compound & symmetry & system & method & remark & result & experiment \\
\hline
AgAl$_{3}$As$_{2}$Te$_{2}$ & P-4m2 & temperature: 300 & Boltzmann equation in the hybrid HSE06 & - & mean lattice thermal conductivity at 300 K by the Boltzmann equation in HSE06 3.38 W/(m K); lattice thermal conductivity in its worst direction at 300 K by the Boltzmann equation in HSE06 1.49 W/(m K); ratio of the best direction's lattice thermal conductivity to the worst's at 300 K by the Boltzmann equation in HSE06 2.91; mean width of the phonons, as a share of their frequency, at 300 K by the Boltzmann equation in HSE06 1.68 %; share of the lattice thermal conductivity that is tunnelling between modes at 300 K by the Boltzmann equation in HSE06 2.65 % & - \\
ZnSb$_{4}$O$_{9}$ & P2/c & temperature: 300 & Boltzmann equation in the hybrid HSE06 & - & mean lattice thermal conductivity at 300 K by the Boltzmann equation in HSE06 3.46 W/(m K); lattice thermal conductivity in its worst direction at 300 K by the Boltzmann equation in HSE06 2.69 W/(m K); ratio of the best direction's lattice thermal conductivity to the worst's at 300 K by the Boltzmann equation in HSE06 1.65; mean width of the phonons, as a share of their frequency, at 300 K by the Boltzmann equation in HSE06 2.61 %; share of the lattice thermal conductivity that is tunnelling between modes at 300 K by the Boltzmann equation in HSE06 12.95 % & - \\
ScVO$_{3}$ & Pnma & temperature: 300 & Boltzmann equation in the hybrid HSE06 & without scattering by spins & mean lattice thermal conductivity at 300 K by the Boltzmann equation in HSE06 4.50 W/(m K); lattice thermal conductivity in its worst direction at 300 K by the Boltzmann equation in HSE06 4.12 W/(m K); ratio of the best direction's lattice thermal conductivity to the worst's at 300 K by the Boltzmann equation in HSE06 1.24 & - \\
perovskite lanthanum scandate & - & temperature: 300 & Boltzmann equation in the hybrid HSE06 & - & mean lattice thermal conductivity at 300 K by the Boltzmann equation in HSE06 5.16 W/(m K); lattice thermal conductivity in HSE06 at 300 K in the worst direction 4.60 W/(m K); ratio of the best direction's lattice thermal conductivity to the worst's at 300 K by the Boltzmann equation in HSE06 1.21; mean width of the phonons, as a share of their frequency, at 300 K by the Boltzmann equation in HSE06 2.70 %; share of the lattice thermal conductivity that is tunnelling between modes at 300 K by the Boltzmann equation in HSE06 8.47 % & - \\
KBaPO4 & Pnma & temperature: 300 & Boltzmann equation in the hybrid HSE06 & - & mean lattice thermal conductivity at 300 K by the Boltzmann equation in HSE06 0.84 W/(m K); lattice thermal conductivity in its worst direction at 300 K by the Boltzmann equation in HSE06 0.76 W/(m K); ratio of the best direction's lattice thermal conductivity to the worst's at 300 K by the Boltzmann equation in HSE06 1.18; mean width of the phonons, as a share of their frequency, at 300 K by the Boltzmann equation in HSE06 5.70 %; share of the lattice thermal conductivity that is tunnelling between modes at 300 K by the Boltzmann equation in HSE06 37.00 % & - \\
MgCd2O3 & Cmc21 & temperature: 300 & Boltzmann equation in the hybrid HSE06 & - & mean lattice thermal conductivity at 300 K by the Boltzmann equation in HSE06 11.04 W/(m K); lattice thermal conductivity in its worst direction at 300 K by the Boltzmann equation in HSE06 9.05 W/(m K); ratio of the best direction's lattice thermal conductivity to the worst's at 300 K by the Boltzmann equation in HSE06 1.46; mean width of the phonons, as a share of their frequency, at 300 K by the Boltzmann equation in HSE06 1.21 %; share of the lattice thermal conductivity that is tunnelling between modes at 300 K by the Boltzmann equation in HSE06 1.44 % & - \\
Sc$_{2}$GeTe$_{4}$ & C2/m & temperature: 300 & Boltzmann equation in the hybrid HSE06 & - & mean lattice thermal conductivity at 300 K by the Boltzmann equation in HSE06 0.898 W/(m K); lattice thermal conductivity in its worst direction at 300 K by the Boltzmann equation in HSE06 0.79 W/(m K); ratio of the best direction's lattice thermal conductivity to the worst's at 300 K by the Boltzmann equation in HSE06 1.33; mean width of the phonons, as a share of their frequency, at 300 K by the Boltzmann equation in HSE06 6.62 %; share of the lattice thermal conductivity that is tunnelling between modes at 300 K by the Boltzmann equation in HSE06 21.67 % & - \\
Ag2MgSiTe4 & #82 & temperature: 300 & Boltzmann equation in the hybrid HSE06 & - & mean lattice thermal conductivity at 300 K by the Boltzmann equation in HSE06 1.12 W/(m K); lattice thermal conductivity in its worst direction at 300 K by the Boltzmann equation in HSE06 1.09 W/(m K); ratio of the best direction's lattice thermal conductivity to the worst's at 300 K by the Boltzmann equation in HSE06 1.09; mean width of the phonons, as a share of their frequency, in HSE06 at 300 K 3.8 %; share of the lattice thermal conductivity that is tunnelling between modes at 300 K by the Boltzmann equation in HSE06 7.60 % & - \\
Na$_{4}$IrO$_{4}$ & I4/m & temperature: 300 & Boltzmann equation in the hybrid HSE06 & without scattering by spins & mean lattice thermal conductivity at 300 K by the Boltzmann equation in HSE06 4.07 W/(m K); lattice thermal conductivity in its worst direction at 300 K by the Boltzmann equation in HSE06 3.71 W/(m K); ratio of the best direction's lattice thermal conductivity to the worst's at 300 K by the Boltzmann equation in HSE06 1.15 & - \\
Mg$_{3}$FeO$_{4}$ & C2/m & temperature: 300 & Boltzmann equation in the hybrid HSE06 & without scattering by spins & mean lattice thermal conductivity at 300 K by the Boltzmann equation in HSE06 18.18 W/(m K); lattice thermal conductivity in HSE06 at 300 K in the worst direction 15.58 W/(m K); ratio of the best direction's lattice thermal conductivity to the worst's at 300 K by the Boltzmann equation in HSE06 1.36 & - \\
α-antimony telluride & - & temperature: 300 & Boltzmann equation in the hybrid HSE06+D3 & - & mean lattice thermal conductivity at 300 K by the Boltzmann equation in HSE06 2.05 W/(m K); lattice thermal conductivity in its worst direction at 300 K by the Boltzmann equation in HSE06 1.34 W/(m K); ratio of the best direction's lattice thermal conductivity to the worst's at 300 K by the Boltzmann equation in HSE06 1.79; mean width of the phonons, as a share of their frequency, at 300 K by the Boltzmann equation in HSE06 2.53 %; share of the lattice thermal conductivity that is tunnelling between modes at 300 K by the Boltzmann equation in HSE06 7.52 % & thermal conductivity = 2.4 W/(m K) (tetradymite, 298 K) \\
NaBi2FeO6 & R3 & temperature: 300 & Boltzmann equation in the hybrid HSE06 & without scattering by spins & mean lattice thermal conductivity at 300 K by the Boltzmann equation in HSE06 2.67 W/(m K); lattice thermal conductivity in HSE06 at 300 K in the worst direction 2.52 W/(m K); ratio of the lattice thermal conductivity in HSE06 at 300 K in the best direction to that in the worst 1.09 & - \\